Simulation summary

Crystal & System & Method & Remark & O K-edge XANES onset energy at σ = 0.25 Mb [eV] & E$_{centroid}$ (O K-edge XAS, 528–548 eV) [eV] & O K-edge XANES peak energy (peak 1 of 3) [eV] & O K-edge XAS peak position (peak 2 of 3) [eV] & Energy position of peak 3 of 3 in the O K-edge absorption spectrum [eV] \\
\hline
non-crystalline InGaZnO$_4$ & O atom (neighbours Ga at 1.91 Å (which has 4 O), Ga at 1.94 Å (4 O), In at 2.20 Å (5 O), Zn at 2.24 Å (4 O); 3.59 Å from the defect) at an O vacancy (charge 0; the missing O was bonded to 1 In, 1 Ga and 2 Zn; nearest metals Ga at 1.7 Å, Zn at 1.8 Å, Zn at 2.3 Å, In at 2.4 Å and Zn at 3.2 Å), 1 eV broadening applied, energy calibrant: measured ZnO peak & LAK with a full core hole on r²SCAN geometries & such values missed their lab check; a learned potential made the glass & 532.79 & 538.40 & 534.5 & 538.4 & 544.6 \\